Simulation summary

Cs3Rb2VF9 [P-1]
functional: r²SCAN+U
energy above the convex hull: 33 meV per atom
mass per unit volume: 4.02 g/cm³

MgHf2Pt9 intermetallic [P4/mmm]
functional: r2SCAN
average QTAIM atomic volume of Mg: 5.0 Å³
average QTAIM atomic volume of Hf: 11.2 Å³
average QTAIM atomic volume of Pt: 18.0 Å³

thallium plutonium fluoride (TlPu3F10) [C2/m]
functional: r2SCAN
formation energy per atom: -3.81 eV atom⁻¹

SrZn2Al3 intermetallic [P6/mmm]
functional: r2SCAN
computed band gap E_g: 0.00 eV

yttrium nickel rhodium silicide (Y2Ni3RhSi4) [P-4m2]
functional: r2SCAN
volume per atom: 15.0 A^3/atom

SrLaIn6 [Pmm2]
functional: r2SCAN
interband contribution to ε_2 at 3 eV: 15
interband contribution to ε_2 at 5 eV: 3.8

Ba8Bi5Te [I-4]
functional: r²SCAN+rVV10
volume per atom: 42.2 A^3/atom

scandium indium antimonide (Sc5In2Sb) [I4/mcm]
functional: r2SCAN
μ_0M_s: 0.14 T
degree of spin polarisation at the Fermi energy: 64 %

perovskite NdRhO3 [Pnma]
functional: r2SCAN
remark: 4f levels left out
band gap pressure coefficient: 6.4 meV/GPa
computed ∂E_g/∂(ln V): -1.29 eV
computed slope of the minimum direct gap vs. ln(V/V_0): -1.32 eV
B: 199 GPa

ScPdSn intermetallic [P-62m]
functional: r2SCAN
average QTAIM atomic volume of Sc: 11.6 Å³
average QTAIM atomic volume of Pd: 23.3 Å³
average QTAIM atomic volume of Sn: 23.4 Å³

ScHf2Fe3 intermetallic [P4/mmm]
functional: r2SCAN
second-order elastic constant C11: 336 GPa
second-order elastic constant C12: 82.6 GPa
second-order elastic constant C13: 76.8 GPa
second-order elastic constant C33: 322 GPa
second-order elastic constant C44: 74.1 GPa
second-order elastic constant C66: 77.0 GPa

Cs2Cd2Se2S [C2/m]
functional: r²SCAN+rVV10
electron effective mass: 0.27 m₀